DFT results

orthorhombic CsLuCdTe3 (Cmcm) by r²SCAN+rVV10 => theoretical density 6.16 g/cm^3, energy above the lowest-energy combination of other phases -13 meV atom⁻¹, crystal binding energy relative to isolated atoms 3.61 eV atom⁻¹; vs measured: density 6.106 g/cm³ (orthorhombic, X-ray density)
hexagonal ScNi5 (P6/mmm) by DFT (r2SCAN) => theoretical density 7.50 g/cm^3, energy above the lowest-energy combination of other phases 14 meV atom⁻¹, crystal binding energy relative to isolated atoms 4.81 eV atom⁻¹, DOS(EF) 0.71 per eV per atom
tetragonal CaNb4O6 (P4/mmm) by DFT (r2SCAN) => theoretical density 6.07 g/cm^3, energy above the lowest-energy combination of other phases 94 meV atom⁻¹, crystal binding energy relative to isolated atoms 6.65 eV atom⁻¹, DOS(EF) 0.20 per eV per atom
tetragonal Hf4NiP (I422) by DFT (r2SCAN) => theoretical density 12.54 g/cm^3, energy above the lowest-energy combination of other phases 20 meV atom⁻¹, crystal binding energy relative to isolated atoms 6.30 eV atom⁻¹, DOS(EF) 0.93 per eV per atom
orthorhombic MgAl2SiN4 (Pmn21) by DFT (r2SCAN) => theoretical density 3.21 g/cm^3, energy above the lowest-energy combination of other phases 4 meV atom⁻¹, crystal binding energy relative to isolated atoms 5.59 eV atom⁻¹
trigonal Y2In2Se5 (P3m1) by r²SCAN+rVV10 => theoretical density 5.34 g/cm^3, energy above the lowest-energy combination of other phases 124 meV atom⁻¹, crystal binding energy relative to isolated atoms 4.44 eV atom⁻¹
trigonal TeSe2 (P-3m1) by r²SCAN+rVV10 => theoretical density 5.76 g/cm^3, crystal binding energy relative to isolated atoms 2.64 eV atom⁻¹
orthorhombic PbCu2Te2S (Imm2) by DFT (r2SCAN) => theoretical density 6.41 g/cm^3, energy above the lowest-energy combination of other phases 95 meV atom⁻¹, crystal binding energy relative to isolated atoms 3.22 eV atom⁻¹, DOS(EF) 0.46 per eV per atom
Sr2CaTeO6 (P21/c) by DFT (r2SCAN) => theoretical density 5.23 g/cm^3, energy above the lowest-energy combination of other phases -39 meV atom⁻¹, crystal binding energy relative to isolated atoms 5.12 eV atom⁻¹
Tl4SiS4 (Cc) by r²SCAN+rVV10 => theoretical density 6.65 g/cm^3, energy above the lowest-energy combination of other phases -28 meV atom⁻¹, crystal binding energy relative to isolated atoms 3.56 eV atom⁻¹; vs measured: Tl4SiS4 (monoclinic): density 6.59 g/cm³ (calculated from lattice parameters, X-ray)
tetragonal ScMgGa2 (P4/mmm) by DFT (r2SCAN) => theoretical density 4.71 g/cm^3, energy above the lowest-energy combination of other phases 109 meV atom⁻¹, crystal binding energy relative to isolated atoms 3.24 eV atom⁻¹, DOS(EF) 0.37 per eV per atom
hexagonal Ti3AsN2 (P63/mmc) by DFT (r2SCAN) => theoretical density 5.85 g/cm^3, energy above the lowest-energy combination of other phases 99 meV atom⁻¹, crystal binding energy relative to isolated atoms 5.97 eV atom⁻¹, DOS(EF) 0.59 per eV per atom
CuInSnS4 thiospinel (Imma) by r²SCAN+rVV10 => theoretical density 4.91 g/cm^3, energy above the lowest-energy combination of other phases -27 meV atom⁻¹, crystal binding energy relative to isolated atoms 3.84 eV atom⁻¹; vs measured: CuInSnS4 (cubic, Fd-3m): density 4.906 g/cm³ (calculated from X-ray cell)
tetragonal FeOF (P42/m) by r²SCAN+U => theoretical density 4.61 g/cm^3, energy above the lowest-energy combination of other phases 2 meV atom⁻¹; vs measured: FeOF (rutile, P42/mnm): density 4.56 g/cm³ (X-ray density, X-ray cell)
tetragonal CdSb2 (I4122) by r²SCAN+rVV10 => theoretical density 6.27 g/cm^3, energy above the lowest-energy combination of other phases 20 meV atom⁻¹, crystal binding energy relative to isolated atoms 2.34 eV atom⁻¹
monoclinic In2Zr3Te6 (C2/m), spin polarization neglected by DFT (r2SCAN) => theoretical density 6.04 g/cm^3, crystal binding energy relative to isolated atoms 4.05 eV atom⁻¹, DOS(EF) 0.466 per eV per atom
Sc2GeS (I41/amd) by DFT (r2SCAN) => theoretical density 4.16 g/cm^3, energy above the lowest-energy combination of other phases 3 meV atom⁻¹, crystal binding energy relative to isolated atoms 5.26 eV atom⁻¹, DOS(EF) 0.15 per eV per atom
La4Bi2O (I4/mmm) by r²SCAN+rVV10 => theoretical density 7.90 g/cm^3, energy above the lowest-energy combination of other phases 82 meV atom⁻¹, crystal binding energy relative to isolated atoms 5.16 eV atom⁻¹, DOS(EF) 0.64 per eV per atom
rhombohedral InSnTe (R-3m) by DFT (r2SCAN) => theoretical density 5.39 g/cm^3, energy above the lowest-energy combination of other phases 14 meV atom⁻¹, crystal binding energy relative to isolated atoms 2.95 eV atom⁻¹
Ti2NCl2 (P-3m1) by rev-vdW-DF2 => theoretical density 3.96 g/cm^3, energy above the lowest-energy combination of other phases -40 meV atom⁻¹, DOS(EF) 0.33 per eV per atom
Ti2V2O7 (P-1) by r²SCAN+U => theoretical density 4.46 g/cm^3, energy above the lowest-energy combination of other phases 0 meV atom⁻¹
tetragonal Ag2MgO4 (I41/amd) by r²SCAN+U => theoretical density 5.38 g/cm^3, energy above the lowest-energy combination of other phases 119 meV atom⁻¹
Ba2YBiO6 (R-3) by DFT (r2SCAN) => theoretical density 7.00 g/cm^3, energy above the lowest-energy combination of other phases -92 meV atom⁻¹, crystal binding energy relative to isolated atoms 5.43 eV atom⁻¹
rhombohedral Pd8GeTe2 (R-3c), spin polarization neglected by DFT (r2SCAN) => theoretical density 10.81 g/cm^3, crystal binding energy relative to isolated atoms 4.10 eV atom⁻¹, DOS(EF) 0.364 per eV per atom
rhombohedral Ti5Al2CN2 (R-3m) by DFT (r2SCAN) => theoretical density 4.38 g/cm^3, energy above the lowest-energy combination of other phases 21 meV atom⁻¹, crystal binding energy relative to isolated atoms 6.00 eV atom⁻¹, DOS(EF) 0.43 per eV per atom
orthorhombic HfNb2C2 (Immm) by DFT (r2SCAN) => theoretical density 9.29 g/cm^3, energy above the lowest-energy combination of other phases 46 meV atom⁻¹, DOS(EF) 0.27 per eV per atom
cubic ordered W0.25Mo0.75 (Fm-3m) by DFT (r2SCAN) => theoretical density 12.47 g/cm^3, energy above the lowest-energy combination of other phases 1 meV atom⁻¹, crystal binding energy relative to isolated atoms 6.22 eV atom⁻¹, DOS(EF) 0.53 per eV per atom
rhombohedral Ag3SnTe3 (R-3) by DFT (r2SCAN) => theoretical density 5.90 g/cm^3, energy above the lowest-energy combination of other phases 80 meV atom⁻¹, crystal binding energy relative to isolated atoms 2.74 eV atom⁻¹
tetragonal Ba3ZnON2 (P4/mmm) by DFT (r2SCAN) => theoretical density 5.51 g/cm^3, energy above the lowest-energy combination of other phases 9 meV atom⁻¹
orthorhombic LaRhO3 (Pnma) by DFT (r2SCAN) => theoretical density 7.68 g/cm^3, energy above the lowest-energy combination of other phases -70 meV atom⁻¹, crystal binding energy relative to isolated atoms 5.97 eV atom⁻¹; vs measured: density 7.866 g/cm³ (perovskite, from unit-cell volume)
BeP2 (C2/c) by DFT (r2SCAN) => theoretical density 2.49 g/cm^3, energy above the lowest-energy combination of other phases -217 meV atom⁻¹, crystal binding energy relative to isolated atoms 3.92 eV atom⁻¹; vs measured: BeP2 (phase not stated): density 2.49 g/cm³
orthorhombic Ba2In2O5 (Pbca) by DFT (r2SCAN) => theoretical density 5.90 g/cm^3, energy above the lowest-energy combination of other phases 68 meV atom⁻¹, crystal binding energy relative to isolated atoms 4.82 eV atom⁻¹